Calculated properties

Crystal & Space group & System & Method & Result \\
\hline
ZnGeBr$_6$ & - & atomically thin sheet & PBE & lowest optical phonon at the zone centre (negative if imaginary) 49.14 cm⁻¹ \\
cadmium telluride (CdTe) & - & -0.8% strain applied along the [001] axis & MACE-MPA-0 (machine-learned potential) & lowest optical phonon at the zone centre (negative if imaginary) 123.2 cm⁻¹ \\
BaCaTiSnO6 & I-4 & - & MACE-MPA-0+D3(BJ) (machine-learned potential) & lowest optical phonon at the zone centre (negative if imaginary) -89.94 cm⁻¹ \\
PbFCl-type CaFBr & P4/nmm & - & PBEsol & lowest optical phonon at the zone centre (negative if imaginary) 78.41 cm⁻¹; mean electronic relative permittivity 3.345; long-wavelength refractive index (mean over directions) 1.829; birefringence (extraordinary less ordinary index) -0.082 \\
GaAlAsSb & P3m1 & - & PBEsol & lowest optical phonon at the zone centre (negative if imaginary) 46.62 cm⁻¹ \\
cubic lead titanate & Pm$\bar{3}$m & - & CHGNet 0.3.0 (machine-learned potential) & lowest optical phonon at the zone centre (negative if imaginary) -225.8 cm⁻¹ \\
TaNbMo2 & Pmmm & - & PET-OMat-S (machine-learned potential) & lowest optical phonon at the zone centre (negative if imaginary) 146.8 cm⁻¹ \\
B$_2$AsN & P$\bar{4}$m2 & - & GFN1-xTB (tight binding) & lowest optical phonon at the zone centre (negative if imaginary) 310.7 cm⁻¹ \\